polar orthorhombic (Pca21) Hf<sub>0.5</sub>Zr<sub>0.5</sub>O<sub>2</sub> ((111) film at -1% biaxial strain, one quasi-random Hf16Zr16O64 cell, single domain, axis 1 the long one and 3 along the polarization as counted from fluorite) was studied in DFT-LDA (remark: not checked against measurements), where its piezoelectric constant d33,f of a clamped film (along its normal) equals -2.21 pm/V.